Formula & Case & Method & Result \\
\hline
gaseous SrH & name: strontium monohydride & ωB97M-V without VV10//ωB97X-D3(BJ) & dipole moment 3.15 D \\
isolated neutral Mg–Mn atom pair & lowest-energy state found, μ > 0 for Mn(δ+) polarity & scalar-relativistic r2SCAN & dipole moment (1 Å apart) 1.96 D; dipole moment (1.1 Å apart) -0.40 D; dipole moment (1.2 Å apart) 3.02 D; dipole moment (1.3 Å apart) 0.26 D; dipole moment (1.4 Å apart) 0.06 D; dipole moment (1.5 Å apart) 0.24 D \\
gaseous Rh(allyl) & name: (allyl)rhodium & ωB97M-V without VV10//ωB97X-D3(BJ) & dipole moment 1.53 D \\
gaseous SnI2 & - & PBE0-D3(BJ) & dipole moment 2.48 D; HOMO energy -7.24 eV; theoretical HOMO-LUMO gap 3.93 eV; zero-point energy 2.7 kJ/mol; standard entropy at 298 K 341 J/(mol K); harmonic wavenumber of the strongest infrared band 192 cm-1 \\
isolated neutral Ba–Lu atom pair & lowest-energy state found, μ > 0 for Lu(δ+) polarity & scalar-relativistic r2SCAN & dipole moment (2.6 Å apart) -5.80 D; dipole moment (2.8 Å apart) -5.17 D \\
gaseous Ru(SiH2Cl)(dmbd)Cl(CO)2 & dmbd: 2,3-dimethylbutadiene & ωB97X-D3(BJ) & dipole moment 7.50 D \\
gaseous Nb((CH3)3CN)(CH3NCH2)(N(CH3)2)2 & - & ωB97X-D3(BJ) & dipole moment 0.66 D \\
gaseous TaCl5(AsH3) & name: (arsine)pentachlorotantalum & ωB97M-V without VV10//ωB97X-D3(BJ) & dipole moment 3.54 D \\
an isolated pair of neutral Tc and Ta atoms & lowest electronic state found, positive if the Ta end is positive & scalar-relativistic r2SCAN & dipole moment (1.4 Å apart) -0.34 D; dipole moment (1.5 Å apart) -0.79 D; dipole moment (1.6 Å apart) -1.23 D; dipole moment (1.8 Å apart) -1.06 D; dipole moment (2 Å apart) -0.39 D \\
isolated neutral C–Sr atom pair & lowest-energy state found, μ > 0 for Sr(δ+) polarity & scalar-relativistic r2SCAN & dipole moment (0.125 Å apart) 0.37 D; dipole moment (0.15 Å apart) 0.24 D; dipole moment (0.2 Å apart) 0.16 D; dipole moment (0.25 Å apart) 0.25 D; dipole moment (0.3 Å apart) -0.39 D; dipole moment (0.35 Å apart) -0.35 D \\
gaseous Ir(C8H8)(C5H5) (C8H8 has SMILES C1=CC=CC=CC=C1) & from the crystal with space group P21/c, 4 formula units per primitive cell, hypothetical packing copied from the Co analogue & rev-vdW-DF2 & dipole moment 1.43 D; mean Ir-C bond length 2.201 Å \\
gaseous AlMe2(NEtMe) & - & PBE0-D3(BJ) & dipole moment 0.22 D; HOMO energy -6.13 eV; theoretical HOMO-LUMO gap 5.76 eV; zero-point energy 477.3 kJ/mol; standard entropy at 298 K 441 J/(mol K); harmonic wavenumber of the strongest infrared band 1224 cm-1 \\